DFT results

formula	system	theory	mean Bader charge ⟨q_Ti⟩ of its bonding partners before the recoil [e]
surface obtained by adding 5.6 O atoms per nm² to the bare (100) face of TiN	recoil ejection of TiO2 from the surface, kick along the outward normal to the entire TiO2 group with the ligands it shares with neighbours, 2 Ti–N and 2 O–Ti surface bonds, Ti 1.04 Å beneath the top atom, cell area 0.71 nm², 0 K	r2SCAN	2.03